First-principles data

Within PBEsol, tetragonal BaLa₃Mg₁₀Si₆ in I4mm is found to have an electronic density of states near the Fermi level (within about 0.4 eV) of 0.437 states/eV per atom and a ΔE_mix vs. P4mm La₂Mg₅Si₃ and P4mm Ba₂Mg₅Si₃ of 22.63 meV atom⁻¹.
Within PBEsol, the neutral Hᵢ defect in rhombohedral CoPdGe₄ in R3̄m (24 atoms per supercell, pure elements as reference) (remark: doubtful: it relaxed to a cell whose proportions differ from the given one's by over 8%) is found to have a formation enthalpy of 0.6 eV.
Within PBEsol, the Zn_Bi defect (6-fold site) in β-bismuth niobate (1 out of 4) is found to have an energy of substitution of 1.6 eV.
CuTaNbSb3 in I212121 was studied in optB86b-vdW (remark: doubtful: it includes the strain energy of another functional's geometry), where its ΔE_mix vs. P4̄m2 CuNb₂Sb₃ and P4̄m2 CuTa₂Sb₃ equals -1.283 meV atom⁻¹.